With optB88-vdW, we obtain for MoRu5Co in P3m1 a N(E) within ~0.4 eV of EF of 0.995 states/eV per atom, a spin polarisation near the Fermi level of -1.67 % and a maximum site-projected spin moment of 1.104 μ_B. With PET-OMat-S (machine-learned potential), we obtain for the (11-20) surface of Cr2AlC in R3m (4.2 Å film) a surface energy per unit area of 2.70 J m-2. With optB86b-vdW, we obtain for Ag1 Bi1 Sr2(110) in Fm-3m, No. 225 (8.4 Å thick film) (remark: doubtful: it includes the strain energy of another functional's geometry) a surface energy per unit area of 0.64 J m-2. Calculations on neutral V_N (next to 5 Sc and 1 Y) in In1 N7 Sc4 Y2 in C2/m, No. 12 (periodic cell with 42 atoms) with AM05 yield a theoretical widest band gap in the vicinity of the Fermi level of 0.764 eV and a theoretical E_gap (HOMO-LUMO) of 0.000 eV. Calculations on Al2 O3(001) in P21/c, No. 14 (7.5 Å thick film) with DFT-HSE06 yield a theoretical E_gap of 4.29 eV. Experiment gives bulk Al2 O3 (phase not stated) a band gap of 8.8 eV. With PET-OMAD-S (machine-learned potential), we obtain for TiZr3Pd2 in P4mm a Voigt–Reuss–Hill shear modulus of 30.87 GPa, a Hill-averaged Young's modulus of 85.62 GPa, an elastic stiffness constant C11 of 174.2 GPa, an elastic stiffness constant C12 of 80.90 GPa, an elastic stiffness constant C13 of 122.8 GPa and an elastic stiffness constant C33 of 131.5 GPa. With DFT-r2SCAN, we obtain for As1 C2 Sn1 Ta4 in P-6m2, No. 187 a lattice parameter a of 3.299 Å and a c-axis lattice parameter of 12.71 Å. With r²SCAN+SOC, we obtain for Hf substituting for Ti in TiIrCo2 in P4/mmm (1 in 8) a N(E) within ~0.4 eV of EF of 0.997 states/eV per atom. With DFT-HSE06, we obtain for As2 S2 Se2 Sr1 in P1, No. 1 a V/N of 28.5 Å³/atom. Calculations on Al1 As1 In1 P1(100) in Pmn21, No. 31 (8.2 Å thick film) with DFT-r2SCAN yield a theoretical E_gap of 1.72 eV. Calculations on neutral Pd_Pt in Pd1 Pt1 in P-6m2, No. 187 (periodic cell with 36 atoms) with optPBE-vdW yield a N(E) within ~0.4 eV of EF of 1.743 states/eV per atom. With r²SCAN+rVV10, we obtain for a neutral Ge-on-Mg antisite in Mg3NiIn3Ge2 in P31m (27-atom cell, from the pure elements) (remark: doubtful: it includes the strain energy of another functional's geometry) a ΔEf of 1.09 eV. Calculations on Zn_In in Al3 As3 In1 P1 in Pmm2, No. 25 (1 in every 4 substituted) with DFT-r2SCAN yield a ΔE_sub of 0.72 eV. With DFT-r2SCAN, we obtain for neutral V_Zr (site 3 of 3) in N6 Y1 Zr5 in C2/m, No. 12 (periodic cell with 36 atoms) a N(E) within ~0.4 eV of EF of 0.240 states/eV per atom. With DFT-r2SCAN, we obtain for neutral V_Ag in Ag2 Ga2 S1 Te3 in C2, No. 5 (32-atom supercell, elemental reference states) a ΔEf of 0.79 eV. With r²SCAN+rVV10, we obtain for Ga2 Li1 Sc2 in P4/mbm, No. 127 a theoretical E_gap of 0.00 eV. Calculations on neutral V_Sr in Li1 O6 Sr3 Ta1 in R-3c, No. 167 (periodic cell with 44 atoms) with DFT-r2SCAN yield a total magnetization of the cell of 2 μ_B and a maximum site-projected spin moment of 0.178 μ_B. With PET-OMat-S (machine-learned potential), we obtain for Fe6 Si6 Y1 in P6/mmm, No. 191 a Voigt–Reuss–Hill shear modulus of 88.14 GPa, a Hill-averaged Young's modulus of 224.8 GPa, an elastic stiffness constant C11 of 266.5 GPa, an elastic stiffness constant C12 of 136.3 GPa, an elastic stiffness constant C13 of 79.33 GPa and an elastic stiffness constant C33 of 380.0 GPa. Calculations on Ba1 Cu1 K2 N6 O12 in Fmmm, No. 69 with PBEsol+DMFT yield a highest long-lived on-site d-electron moment in the paramagnetic (PM) phase of 0.341 μ_B and a largest instantaneous d-shell magnetic moment of 0.633 μ_B. Calculations on an atomically thin sheet of Se1 Te1 Zr1 in P21/m, No. 11 (2-layer) with DFT-r2SCAN (remark: doubtful: the gap is so narrow that the bands may be crossed or inverted) yield a theoretical Eg (direct) of 0.227 eV. With DFT-r2SCAN, we obtain for the (100) surface of YSc4N5 in I4/m (10.8 Å film) a surface energy per unit area of 1.75 J m-2. With DFT-r2SCAN, we obtain for Ti_Y in Ag1 Mg2 Y1 in Cmcm, No. 63 (1 in every 8 substituted) a N(E) within ~0.4 eV of EF of 0.591 states/eV per atom, a spin polarisation near the Fermi level of 4.26 % and a maximum site-projected spin moment of 1.660 μ_B. With optPBE-vdW, we obtain for the (001) surface of RbMnO4 in Pnma (7.6 Å film) an electron affinity of 5.30 eV. With mBEEF, we obtain for Al_Mg in Hf2 In3 Mg1 in Cmmm, No. 65 (1 in every 6 substituted) a N(E) within ~0.4 eV of EF of 0.388 states/eV per atom. Calculations on Mo2 Ta1(110) in P4/mmm, No. 123 (6.7 Å thick film) with vdW-DF3-opt1 yield a N(E) within ~0.2 eV of EF of 1.194 states/eV per atom. Calculations on F3 Li3 O3 W1 in R3, No. 146 with PET-MAD-S 1.6 (machine-learned potential) yield a V/N of 10.2 Å³/atom. Calculations on F6 Ge1 K2(110) in Fm-3m, No. 225 (11.6 Å thick film) with DFT-PBEsol yield a surface energy per unit area of 0.15 J m-2. Calculations on Mo1 N4 Sc3(010) in P2/c, No. 13 (12.4 Å thick film) with DFT-HSE06 yield a theoretical E_gap of 0.30 eV. Calculations on Ga3 Y1 Zn1(100) in I4mm, No. 107 (6.2 Å thick film) with DFT-r2SCAN yield a surface energy per unit area of 0.93 J m-2. Calculations on neutral V_Cl in a sheet of Ca1 Cl6 Mn1 (periodic cell with 32 atoms) with DFT-HSE06 yield an ionization energy of 8.22 eV. Calculations on Zr_Y (site 1 of 2) in N7 Sc4 Y3 in R-3m, No. 166 (1 in every 9 substituted) with SCAN+rVV10 (remark: doubtful: it includes the strain energy of another functional's geometry) yield a ΔE_sub of -0.69 eV. With DFT-r2SCAN, we obtain for Cr_Si in thortveitite (Sc2Si2O7) in C2/m, No. 12 (1 in every 8 substituted) a ΔE_sub of 3.30 eV.